freestanding (010)-oriented antipolar Pbca Hf0.5Zr0.5O2 thin film with a thickness of 6 cation layers, Miller indices referred to a 10.0 × 5.2 × 5.1 Å cell, alternating Hf and Zr planes, 2 HF adsorbed per 51 Å² cell on each surface; PBEsol on r2SCAN+rVV10 geometries (remark: not checked against measurements); surface energy (mean of both faces, relative to the crystal and free HF at 0 K): 0.13 J/m²; energy relative to the bulk monoclinic (P21/c) phase and free HF at 0 K: 76.3 meV per cation; energy of the crystal that it was cut from relative to the bulk monoclinic (P21/c) phase: 40.9 meV per cation